Computed values

When VSiC2 [P3m1] (+1% uniaxial strain along [11-20]) is calculated with MACE-MPA-0 (machine-learned potential), the volume is 11.1 Å³ per atom.
When LuSi2Y [Amm2] is calculated with r2SCAN+D3(BJ), the volume is 20.5 Å³ per atom.